Calculated properties

formula	system	theory	remark	harmonic frequency [cm-1]
pristine Mo(110) slab	band of the rock of CH3 bonded to Mo and Si (mixed with the rock of CH3 bonded to Si; the highest in wavenumber of 3 such; one mode per cell) at the reacting site before the step Cl* + SiMe3* → SiMe3Cl (earlier: SiMe3Cl dissociates at its bond to Cl), cell area 1.1 nm²	PBEsol	such values missed their lab check in r2SCAN+rVV10	825
pristine Rh(111) slab	loss peak (mostly the C-H stretch of CH3 bonded to two Rh; the higher in wavenumber of 2 such) in the infrared difference spectrum (after less before, reacting groups only, field normal to the surface, 20 cm-1 line width) of the step Me* + H* → CH4 (earlier: CH4 dissociates at a bond to H), cell area 1.0 nm²	r²SCAN+rVV10	such values missed their lab check in r2SCAN+rVV10; the product may have lower forms	2996